Simulation summary

| formula | symmetry | case | method | remark | E_surf [J/m2] |
|---|---|---|---|---|---|
| SrAu2Ge2(101) slab | #139 | - | DFT (PBE) | - | 0.70 |
| YOs2(111) slab | #227 | different surface termination | DFT (PBE) | - | 2.10 |
| CuZnS2 | P-4m2 | (113) surface | r2SCAN meta-GGA | - | 0.61 |
| Ca2Y3Pb3(0001) slab | #193 | - | DFT (PBE) | - | 0.66 |
| LaIr3(221) slab | #221 | - | DFT (PBE) | - | 0.50 |
| ScBe3AlC3 | R3m | (10-17) surface | r2SCAN meta-GGA | may be polar | 1.93 |
| thorium(IV) phosphide(100) slab | #220 | - | r2SCAN meta-GGA | - | 1.32 |
| KYNi4As4(001) slab | #123 | non-spin-polarized | r2SCAN meta-GGA | - | 0.38 |
| WMo7N12(13-1) slab | #8 | - | r2SCAN meta-GGA | - | 2.69 |
| Ca2AgSi2(010) slab | #63 | - | r2SCAN meta-GGA | - | 0.53 |
| barium titanate(101) slab | #57 | - | r2SCAN+rVV10 | perhaps lowered by a distortion | 0.85 |
| silver aluminum selenide(11-21) slab | #156 | - | r2SCAN+rVV10 | - | 0.51 |
| CaAlTeI3(10-2) slab | #11 | - | r2SCAN+rVV10 | - | 0.19 |
| Ca2Pd2Cd(011) slab | #71 | - | r2SCAN meta-GGA | - | 0.92 |
| thallium monoselenide(100) slab | #225 | - | DFT (PBE) | - | 0.15 |
| antiperovskite La3InO(100) slab | - | - | r2SCAN+rVV10 | - | 1.07 |
| Cu2GaAl2(10-10) slab | #164 | - | r2SCAN meta-GGA | - | 1.00 |
| LuPt | Pm-3m | (211) surface | DFT (PBE) | - | 1.20 |
| BiBrCl6(001) slab | #5 | - | vdW-DF3-opt2 | - | 0.08 |
| ReAl12(100) slab | #204 | - | r2SCAN meta-GGA | - | 1.30 |
| W7Tc8 | Fm-3m | (110) surface | r2SCAN+rVV10 | - | 1.94 |
| double perovskite Nd2ZnTiO6(100) slab | - | - | r2SCAN meta-GGA | - | 1.36 |
| Li2BaI4 | P4/nbm | (111) surface | r2SCAN+rVV10 | - | 0.23 |
| BaInSiH | R-3m | (0001) surface | r2SCAN+rVV10 | - | 0.41 |